DFT results

SrMgNiZn2 (Imm2) by r²SCAN => C_abs/V of a small sphere in water (400–700 nm) 22 μm²/μm³, C_abs/V of a small sphere in water (700–1350 nm) 4.3 μm²/μm³
Zr5AsP4 (Immm) by r²SCAN => C_abs/V of a small sphere in water (400–700 nm) 20 μm²/μm³, C_abs/V of a small sphere in water (700–1350 nm) 8.7 μm²/μm³
Eu2UF8 (I4/mmm) by r2SCAN+U => C_abs/V of a small sphere in water (400–700 nm) 0.71 μm²/μm³, C_abs/V of a small sphere in water (700–1350 nm) 0.01 μm²/μm³
ScHfSb2 (R-3m) by r²SCAN => C_abs/V of a small sphere in water (400–700 nm) 13 μm²/μm³, C_abs/V of a small sphere in water (700–1350 nm) 8.7 μm²/μm³
BaHg4F12 (Im-3m) by r²SCAN => C_abs/V of a small sphere in water (400–700 nm) 4.4 μm²/μm³, C_abs/V of a small sphere in water (700–1350 nm) 42 μm²/μm³
Fe2ZnAl3 (P4/mmm) by r²SCAN => C_abs/V of a small sphere in water (400–700 nm) 14 μm²/μm³, C_abs/V of a small sphere in water (700–1350 nm) 5.3 μm²/μm³
Rh5ZnGa4 (P4/mmm) by r²SCAN => C_abs/V of a small sphere in water (400–700 nm) 15 μm²/μm³, C_abs/V of a small sphere in water (700–1350 nm) 6.5 μm²/μm³
CaAg2Au2 (I4/mmm) by r²SCAN => C_abs/V of a small sphere in water (400–700 nm) 32 μm²/μm³, C_abs/V of a small sphere in water (700–1350 nm) 7.3 μm²/μm³